Simulation summary

Crystal  System  Functional  Remark  N 1s core-electron binding energy (CEBE) from the adsorbate-free substrate's vacuum level on a scale anchored to one measured line [eV]  N 1s chemical shift referenced to the substrate's own N 1s line [eV]
β-Si3N4(0001) slab terminated by 6.0 NH2 and 6.0 NH per square nanometer of surface  surface N atom (bonded to H and Si, and to C of the adsorbate; accepting an H bond from N, donating an H bond to N; level with the adsorbate-free surface's top heavy atom) beside reacted CH2 (turned into CH3 (with H from the slab, on N)), adsorbed at a surface density of 0.67 × 10¹⁴ per cm²  PBEsol ΔSCF on r2SCAN+rVV10 geometries  its lab check passed, but had no case like this; other products may be lower  401.95  1.40